Calculated properties

r²SCAN predicts that Na3AgMo4O12 [Im-3] has a net spin moment of 0.00 μ_B/atom.
r²SCAN+rVV10 predicts that MgNb2O4 [Pnnm] has a calculated band gap Eg of 1.64 eV.